First-principles data

GaAl2P3 in #164 / HSEsol / calculated band gap E_g 0.00 eV
Sb4SeTe5 in #1 / rev-vdW-DF2 (remark: doubtful: the gap is so narrow that the bands may be crossed or inverted) / calculated band gap E_g 0.14 eV